Computed values

When Fe migration by the interstitial mechanism in HfO2 (Pca21) (path: the lowest for long-range travel along one line, charge +3) is calculated with r²SCAN (remark: a change of spin could lower the barrier; a rival form or path lies close; the supercell may bias an open shell's anisotropy; not checked against measurements), the lowest principal component of the activation elastic dipole tensor, transition state minus the orientation average of the ground state (positive if the crystal expands) is -14.9 eV, the intermediate principal value of the saddle-point elastic dipole tensor relative to the orientation-averaged ground state (positive = expansive) is -6.8 eV and the highest principal value of the activation elastic dipole tensor (saddle point minus orientation-averaged ground state, positive for expansion) is 10.8 eV.